First-principles data

a Si dangling bond (backed by two N and one O) with added Br near the interface of SiO2 on Si3N4, 0.7 Å into the amorphous Si3N4 from interface 2; HSE (remark: one site in one model; shallow levels aren't counted; a lower structure may be missing); thermodynamically stable charge state for all Fermi levels in the gap of amorphous Si₃N₄: 0.00 e